According to LAK on r2SCAN geometries, Re-doped InGaZnO4 (R3m, 11.1% of Zn sites substituted, 1.4×10²¹ cm⁻³) (crystal with Ga and Zn in separate layers, ordered array of neutral dopants, lattice fixed at undoped r2SCAN, site symmetry 1, no SOC) (remark: the same calculation in HSE06 missed its lab check; another form is close in energy, and other methods may prefer it) has a m_opt,∥c (undoped host, RBA, matched electron concentration) of 0.518 m_0 and an optical effective mass perpendicular to the c axis (undoped host, rigid bands, same electron concentration) of 0.444 m_0. According to transition-state theory with Eckart tunneling on CCSD(T)//ωB97X-D3(BJ), the ligand redistribution SiH3N(CH3)2(g) + SnCl4(g) → SiH2ClN(CH3)2(g) + SnHCl3(g) (remark: not checked against measurements; its basis overbinds saddles with such heavy atoms, so the barrier is probably too low) has a log10 rate constant (cm3 molecule-1 s-1, 100 °C, high-P limit) of -27.9, a log10 rate constant (cm3 molecule-1 s-1, 200 °C, high-P limit) of -25.1, a log10 rate constant (cm3 molecule-1 s-1, 300 °C, high-P limit) of -23.4 and a log10 rate constant (cm3 molecule-1 s-1, 400 °C, high-P limit) of -22.1. According to r²SCAN, a substitutional fluorine impurity at the oxygen site next to a substitutional yttrium impurity at the hafnium site in monoclinic hafnium oxide (space group No. 14) (O site (3 × Hf, 2.04–2.14 Å), q = 0) (remark: such values missed their lab check, which had only other elements; the frozen core may make Hf's shifts 10 to 20% too large) has an initial-state Hf 4f core-level binding energy shift relative to the pristine crystal for an atom 2.8 Å from the defect center of 0.23 eV and an initial-state Hf 4f core-level binding energy shift relative to the pristine crystal for an atom 3.1 Å from the defect center of 0.25 eV. According to HSE06, Pd on Ga's site in β-Ga2O3 (space group C2/m) (octahedral Ga site, charge +1) has an on-site IFC of Pd (softest axis) of 37.6 eV/Å², an intermediate principal on-site spring constant k_mid of palladium of 43.7 eV/Å² and a Pd self-force constant along the stiffest principal axis of 45.7 eV/Å². According to r²SCAN, an O atom (bonded to 2 In and 2 Zn; 4.00 Å from the defect) at an O vacancy with one H 2.6 Å away (charge -1; as H on metal; the missing O was bonded to 3 In and 1 Zn; the metals nearest to the vacant site are In at 1.8 Å, Zn at 2.3 Å, In at 2.3 Å, In at 2.6 Å and Zn at 2.8 Å) in amorphous multicomponent oxide with In, Ga and Zn cations in a mole ratio of 2:1:3 (remark: such values missed their lab check; a learned potential made the glass; it may ionize in a larger cell; metals trap two of the electrons, and in HSE06 such forms are almost never as stable as charge +1) has a ¹⁷O quadrupole coupling constant (C_Q) of 3.48 MHz and an electric field gradient asymmetry parameter of 0.41. According to HSE06, a substitutional gold impurity next to sodium in an interstitial position in silicon (Si) (charge +1, spin 1/2, about Cs symmetry, nucleus: Si with 3 Si at 2.33 to 2.36 Å and 1 Au at 2.42 Å, with the most spin, mean of 2 alike) (remark: the ground state is unsure; the isotropic part lacks core polarization) has a ²⁹Si A-tensor principal component of least magnitude of -33.3 MHz, a ²⁹Si hyperfine parameter A2 (principal values ordered by magnitude) of -34.9 MHz and a largest-magnitude principal component of A(²⁹Si) of -105 MHz. At the ωB97X-D3(BJ) level, the product complex of the gas-phase reaction Al(CH3CH(CH3)O)(CH3)2 + SiF(OSiH3)3 → Al(CH3CH(CH3)O)(CH3)F + Si(CH3)(OSiH3)3 (singlet; second reactant: a molecular model of a fluoride; surface modeled: silica) shows an entropy relative to the separated reactants at 298 K and 1 bar of -238.9 J/(mol K), a length of the extra aluminum-oxygen bond connecting the two reaction partners of 1.86 angstrom, an Al-O MBO (additional reactant–reactant bond) of 0.62, a length of the extra oxygen-silicon bond connecting the two reaction partners of 1.97 angstrom, an O-Si MBO (additional reactant–reactant bond) of 0.52 and a Hirshfeld charge of the first reactant fragment of 0.28 e. According to PBEsol, a substitutional chlorine impurity at the oxygen site next to a missing oxygen atom in theta-alumina (space group No. 12) (most stable configuration on the diffusion path) (remark: a rival form or path lies close; not checked against measurements) has a relaxation volume in charge state +1 with the Fermi level at the valence band maximum of 6.2 Å3 and a relaxation volume of the defect with charge +1, electron chemical potential at the CBM of 13.4 Å3. At the r2SCAN+rVV10//rev-vdW-DF2 level, the reaction SiH2I2* → SiHI2* + H* on Ni/Si-terminated NiSi(111) precovered with 1.3 iPr-amd per nm² (1.54 nm² cell, iPr-amd: N,N'-diisopropylacetamidinate) (remark: the same calculation in rev-vdW-DF2 missed its lab check on clean surfaces' barriers; the top lies below the separated reactants or products) shows a reverse reaction barrier with respect to separately adsorbed products of 1.34 eV. According to PBE0-D3(BJ)/SMD//B3LYP-D4, HF2⁻ attack on a Sn(OH)3-OSn(OH)3 cluster representing SnO2 with Sn–O bond rupture in aqueous medium (pathway with the entering group first bound to the metal, at 1 M etchant with 2 more explicit waters) (remark: this method missed its lab check; the change with temperature is unreliable; the metal has fewer neighbors than in many solids, so may react far more easily than its film; the metal may hold too few waters; ωB97M-V's barriers on metals are below measured ones; forms with a further bridge, which can be much lower, were left out) has a base-10 logarithm of the per-bond Eyring rate in s⁻¹ at 80 °C and an etchant concentration of 1 mol L⁻¹ of 5.2. According to r2SCAN ΔSCF on HSE06 geometries, a Zn atom (bonded to 3 O at 1.88 to 1.92 Å; 5.3 Å from the defect's centre; 1.6 Å into the amorphous In3GaZn2O8 from the interface) at an In vacancy with added H (charge +1; spin moment 1 μB; 1.6 Å into the amorphous In3GaZn2O8 from the interface) in a stack of Al2O3 on In3GaZn2O8 (both amorphous) (remark: atoms' shifts narrowly missed their lab check; one small model of the interface; the mean of any spin-split line; the passivant doesn't stay bonded at the defect) has a defect-induced shift in the Zn 2p binding energy of the same atom of 0.64 eV. According to r²SCAN, wurtzite ZnO alloyed with Cd at 25% of the cation sites ((0001) layer under equibiaxial strain of -3%, one Zn36Cd12O48 special quasi-random cell, domain-wall-free polarity inversion through the h-BN-like layered structure) (remark: not checked against measurements) has a polarization reversal barrier of 336.2 meV per formula unit, a ΔE between final and initial polarization states, E_final − E_initial, with dopants kept on their original sites of 1.0 meV per formula unit and a ferroelectric polarization Ps along c, half of the total reversal 2P_s of 92.2 μC/cm2. At the r2SCAN+rVV10 level, the reaction Ca-O + H2 → Ca-H + H-O of one molecule with one Ca-O bond in amorphous CaMgSi2O6 (at one 2.24 Å bond picked for a low transition state, with the attacked Ca bonded to 5 O, and the leaving O to 1 Si, 1 Mg and 1 Ca at angles of 99° and 107° to the bond) (remark: this method missed its lab check on reaction energies; a learned potential made the glass; other bonds change too; the search is unsure in glasses with a metal; the attacked bond doesn't fully break) shows a ΔG of reaction at 25 °C, 1 bar per gas of 1.28 eV, a ΔG of reaction at 400 °C, 1 bar per gas of 1.79 eV and a ΔG of reaction at 900 °C, 1 bar per gas of 2.48 eV. According to HSE06, a substitutional strontium impurity at the lanthanum site next to hydrogen in an interstitial position in rhombohedral perovskite lanthanum aluminate (ground-state structure at each charge state q) (remark: rough, as the host's stress is far from linear; depends on the cell's size; not checked against measurements) has a V_rel (q = 0) of 3.1 Å3, a biaxial strain coefficient of the formation energy, (001) plane, tensile strain positive, charge state q = 0 of 111 meV/%, a strain derivative of the defect formation energy for uniaxial stress along [100] (tensile strain positive), charge state 0, minimum over defect orientations of -2 meV/% and a strain derivative of the defect formation energy for uniaxial stress along [100] (tensile strain positive), charge state 0, maximum over defect orientations of 46 meV/%. According to PBEsol on r2SCAN+rVV10 geometries, an m-Hf0.5Zr0.5O2 (011) slab in vacuum (P21/c, 8 cation layers) (Hf and Zr planes interleaved one by one, top and bottom faces each gaining 1 O as peroxide per 38 Å² cell) (remark: not checked against measurements) has a specific surface energy (mean of both faces, relative to the crystal and free O2 at 0 K) of 1.56 J/m², a relative energy (references: bulk monoclinic P21/c and free O2, 0 K) of 457.0 meV per cation, an energy change on O2 uptake by the bare film to form peroxide, per oxygen atom added (negative if favored) of -0.001 eV and a magnitude of the vacuum-level offset between the two faces of 0.13 eV. According to rev-vdW-DF2, the reaction CH3OH* → CH3* + OH* on Ru(0001) precovered with 1.9 (MeCp) per nm² (supercell area of 1.59 nm²) (remark: this method missed its lab check on clean surfaces' barriers; the clean surface's cell may differ in width) has a transition-state destabilization relative to the clean surface, both energies referenced to the gas (positive = less stable) of -0.07 eV. At the r2SCAN+rVV10 level, an NbOI2-type monolayer of NbOFCl (Cl and F on alternate bridges, with the metals paired across Cl) (uniform polarization reversal at fixed lattice, at the transition state) (remark: not checked against measurements) shows a min. Nb-O bond length (Nb CN 6) of 1.82 angstrom, a max d(Nb-O) for CN(Nb) = 6 of 2.04 angstrom, a Nb–F interatomic distance around Nb with 6 nearest neighbours of 2.10 angstrom and a Nb–Cl interatomic distance around Nb with 6 nearest neighbours of 2.43 angstrom. According to PBEsol on r2SCAN+rVV10 geometries, a shorted capacitor of wurtzite Al0.67Sc0.33N (0001) between Pt(111) electrodes (8 cation planes thick, ordered alloy with zigzag chains of the rarer cation, fcc Pt strained to fit the film, abrupt single-domain model, with Al in place of the metal of the electrode's first plane at its top interface, polarized away from the top interface) (remark: the same calculation in HSE06 missed its lab check; an electrode reconstructed) has an electron SBH at the interface on the tail side of the polarization vector of 1.80 eV, a Schottky barrier for electrons ΦBn (P toward the contact) of 1.86 eV, a Schottky barrier for holes ΦBp (P away from the contact) of 1.05 eV and a p-type Schottky barrier with polarisation pointing towards the interface of 0.99 eV. According to r2SCAN on r2SCAN+rVV10 geometries, 2H-phase WSe2 (P63/mmc) with 2.08% Sb-for-Se substitution (dopant concentration 6.7×10²⁰ cm⁻³) (neutral dopants periodically arranged in the layered bulk, cell fixed to the undoped r2SCAN+rVV10 one, spin-orbit interaction omitted) (remark: not checked against measurements) has a doped-to-undoped band velocity ratio at the Fermi surface, corrected for supercell band folding of 0.90, an unfolded spectral weight at the Fermi wave vector kF of 75 %, an antimony admixture in the band at the Fermi energy of 7.1 % and a fraction of the band on the replaced host atom prior to doping, at the Fermi surface of 0.5 %. According to HISS, a regular O atom (as a self-trapping site) near the interface of amorphous HfO2 on amorphous SiO2 (0.6 Å into the amorphous HfO2 from interface 2, at a site bonded to 1 Hf + 1 Si, Fermi level at the VBM of amorphous HfO2) (remark: one site in one model; not checked against measurements) has a relative formation energy at q = +1, referenced to the neutral site as built of -0.66 eV and a relative formation energy at q = 0, referenced to the neutral site as built of 0.00 eV. According to LDA, Hf0.5Zr0.5O2 + 6.25 at.% Sr (cation basis), orthorhombic Pbca, antipolar, with 3.12% of O sites empty to balance the dopant charge (film constrained in plane to the (111) net of the polar phase, biaxially strained by +2%, own lowest-energy orientation, alloy modeled by one Hf15Zr15Sr2O62 SQS) (remark: not checked against measurements) has a ΔE vs. polar Pca21 film of -13.5 meV per formula unit. At the r2SCAN+rVV10 level, a substitutional tantalum impurity at the gallium site in ordered Ga0.5Al0.5Sb (space group No. 115) (ordered phase of the alloy) shows a Ta–Sb nearest-neighbour bond length for charge +1 of 2.71 angstrom, a displacement of Ta from the lattice site in charge state +1 of 0.04 angstrom, a Ta–Sb nearest-neighbour bond length for charge 0 of 2.73 angstrom and a displacement of Ta from the lattice site in charge state 0 of 0.03 angstrom. At the r2SCAN+rVV10 level, the etch step (*Ge)(*GeH)(*Si)Si(OH) + H2O(g) + H2O(g) → (*Ge)(*Si)Si(OH)2 + *GeH2 + H2O(g) (H2O breaking the Si-Ge dimer bond, with a second H2O as the proton's relay) on H/Si0.5Ge0.5(100)-(2×1) at a coverage of one H on each dimer atom (central Si, starting bonds to O/Si/Ge/Ge = 1.66/2.36/2.40/2.46 Å, dissociation of the 2.46 Å bond, 1.22 nm² per cell) (remark: one random arrangement of the alloy) shows a new Si-O bond length in the product of 1.64 angstrom and a new Ge-H bond length in the product of 1.53 angstrom. According to r2SCAN molecular dynamics, a knocked-on nitrogen atom in gallium nitride (GaN) (space group No. 186) (wurtzite, coordinated by 4 Ga, 192-atom supercell at 0 K, recoil direction about 3° from [10-10] and 59° from the direction to a bonded neighbor, impact parameter 0.5 Å with the Ga atom 3.7 Å ahead) (remark: not checked against measurements) has a displacement threshold Td for residual damage of any type of 19.7 eV and a threshold displacement energy for Frenkel pair formation (not necessarily involving the struck atom) of 19.7 eV.